Computed values

Crystal & Symmetry & Case & Theory & Result \\
\hline
tetragonal Cu1 Ga2 Ru1 & #123 & 99Ru Mössbauer spectroscopy & DFT (r2SCAN) & isomer shift against Ru metal (Ru) -0.61 mm/s; quadrupole coupling (Ru) -0.07 mm/s; field gradient Vzz (Ru) -0.89 ×10²¹ V/m²; field gradient's asymmetry (Ru) 0.00 \\
rhombohedral O12 Rb2 Ru1 Te3 & #166 & 99Ru Mössbauer spectroscopy & DFT (r2SCAN) & isomer shift against Ru metal (Ru) -0.22 mm/s; quadrupole coupling (Ru) -1.19 mm/s; field gradient Vzz (Ru) -15.3 ×10²¹ V/m²; field gradient's asymmetry (Ru) 0.00 \\
cubic Ir1 Ru1 V1 Zn1 & #216 & 99Ru Mössbauer spectroscopy & DFT (r2SCAN) & isomer shift against Ru metal (Ru) -0.32 mm/s; quadrupole coupling (Ru) 0.00 mm/s \\
orthorhombic Mg1 Ru1 Sn2 & #63 & 99Ru Mössbauer spectroscopy & DFT (r2SCAN) & isomer shift against Ru metal (Ru) -0.60 mm/s; quadrupole coupling (Ru) 0.60 mm/s; field gradient Vzz (Ru) 7.77 ×10²¹ V/m²; field gradient's asymmetry (Ru) 0.11 \\
monoclinic Ni3 Pt4 Ru2 & #12 & 99Ru Mössbauer spectroscopy & DFT (r2SCAN) & isomer shift against Ru metal (Ru) -0.28 mm/s; quadrupole coupling (Ru) 0.13 mm/s; field gradient Vzz (Ru) 1.66 ×10²¹ V/m²; field gradient's asymmetry (Ru) 0.96 \\
orthorhombic B4 Ru1 & #59 & 99Ru Mössbauer spectroscopy & DFT (r2SCAN) & isomer shift against Ru metal (Ru) -0.11 mm/s; quadrupole coupling (Ru) -0.47 mm/s; field gradient Vzz (Ru) -6.05 ×10²¹ V/m²; field gradient's asymmetry (Ru) 0.67 \\
cubic Al1 Cr1 Ir1 Ru1 & #216 & 99Ru Mössbauer spectroscopy & DFT (r2SCAN) & isomer shift against Ru metal (Ru) -0.31 mm/s; quadrupole coupling (Ru) -0.02 mm/s; field gradient Vzz (Ru) -0.27 ×10²¹ V/m²; field gradient's asymmetry (Ru) 0.74 \\
tetragonal Al1 P1 Ru2 & #123 & 99Ru Mössbauer spectroscopy & DFT (r2SCAN) & isomer shift against Ru metal (Ru) -0.50 mm/s; quadrupole coupling (Ru) 0.04 mm/s; field gradient Vzz (Ru) 0.58 ×10²¹ V/m²; field gradient's asymmetry (Ru) 0.00 \\
orthorhombic Ir2 Mg8 Ru1 & #71 & 99Ru Mössbauer spectroscopy & DFT (r2SCAN) & isomer shift against Ru metal (Ru) -0.48 mm/s; quadrupole coupling (Ru) -0.28 mm/s; field gradient Vzz (Ru) -3.67 ×10²¹ V/m²; field gradient's asymmetry (Ru) 0.79 \\
cubic Ga1 Ru1 V2 & #216 & 99Ru Mössbauer spectroscopy & DFT (r2SCAN) & isomer shift against Ru metal (Ru) -0.20 mm/s; quadrupole coupling (Ru) 0.00 mm/s \\
orthorhombic In1 Ru1 Y3 & #69 & 99Ru Mössbauer spectroscopy & DFT (r2SCAN) & isomer shift against Ru metal (Ru) 0.11 mm/s; quadrupole coupling (Ru) -0.72 mm/s; field gradient Vzz (Ru) -9.33 ×10²¹ V/m²; field gradient's asymmetry (Ru) 0.70 \\
CrNiRuRh & Pmmm & 99Ru Mössbauer spectrum & DFT (r2SCAN) & isomer shift against Ru metal (Ru) 0.00 mm/s; quadrupole coupling (Ru) -0.25 mm/s; field gradient Vzz (Ru) -3.26 ×10²¹ V/m²; field gradient's asymmetry (Ru) 0.97 \\